[PBEsol] Mg2O3Zn (P-3m1, No. 164), +2% biaxial strain in the (0001) plane: mean atomic volume = 11 Å^3/atom
[SevenNet-0 (machine-learned potential)] NbO6Pb2Ti (P4/mmm, No. 123), at 10 GPa: mean atomic volume = 13 Å^3/atom
[PBEsol] GaGeScTe4, freestanding sheet (remark: doubtful): vacuum work function = 5.1 eV
[PBE] HfO4Ti (P2/c, No. 13), +0.5% uniaxial strain along [001]: lattice parameter a = 4.761 Å, lattice parameter b = 5.614 Å, cell parameter along the c axis = 5.106 Å, crystallographic density Dx = 7.071 g/cm³, mean nearest-neighbour distance = 1.946 Å, smallest first-neighbour distance of titanium = 1.901 Å; vs experimental value: unstrained HfO4Ti (Pbcn): density = 7.21 g/cm³
[PBEsol] rhombohedral GeTe, +1.6% biaxial strain in the (11-20) plane: frequency of the lowest Γ-point optical mode (negative values denote imaginary frequencies) = 78.32 cm⁻¹
[PBE] O5SnW (I4mm, No. 107): mean atomic volume = 19 Å^3/atom
[HSE06@PBE] Ba3SnO4, sheet, -1% uniaxial strain along a shortest lattice vector: theoretical VBM–CBM gap = 1.1 eV
[PBE] CdHgSeTe (I-4m2): formation energy per atom = -0.3 eV per atom